1. gas-phase formation of MoO(SiH3)Cl2 and HCl from MoOCl3 and SiH4 by silylation: transition-state theory with Eckart tunneling on ωB97M-V//ωB97X-D3(BJ) (remark: not checked against measurements) log₁₀ reaction probability per collision (100 °C, high-pressure limit) -19.8, log₁₀ reaction probability per collision (200 °C, high-pressure limit) -16.4, log₁₀ reaction probability per collision (300 °C, high-pressure limit) -14.2, log₁₀ reaction probability per collision (400 °C, high-pressure limit) -12.6
2. the gas-phase silylation WOF4 + SiH4 → WO(SiH3)F3 + HF: transition-state theory with Eckart tunneling on ωB97M-V//ωB97X-D3(BJ) (ωB97X-V for some structures) (remark: not checked against measurements) log₁₀ reaction probability per collision (100 °C, high-pressure limit) -30.4, log₁₀ reaction probability per collision (200 °C, high-pressure limit) -24.7, log₁₀ reaction probability per collision (300 °C, high-pressure limit) -20.9, log₁₀ reaction probability per collision (400 °C, high-pressure limit) -18.2
3. homogeneous gas-phase protolytic reaction between TiF4 and HI producing TiF3I and HF: transition-state theory with Eckart tunneling on ωB97M-V//ωB97X-D3(BJ) (remark: this method missed its lab check on rates) log₁₀ reaction probability per collision (100 °C, high-pressure limit) -13.1, log₁₀ reaction probability per collision (200 °C, high-pressure limit) -11.0, log₁₀ reaction probability per collision (300 °C, high-pressure limit) -9.7, log₁₀ reaction probability per collision (400 °C, high-pressure limit) -8.7
4. hydroxylated monoclinic ZrO2(-111), with 4.5 bridging OH per nm², reaction OH* + EtOH → OEt* + H2O (EtOH = ethanol), 1.33 nm² cell, gas at 10 Pa: transition-state theory on r²SCAN+rVV10 (remark: this method missed its lab check on sticking probabilities; an upper limit; no saddle was found) log10 of the reactive sticking coefficient at 250 °C -0.1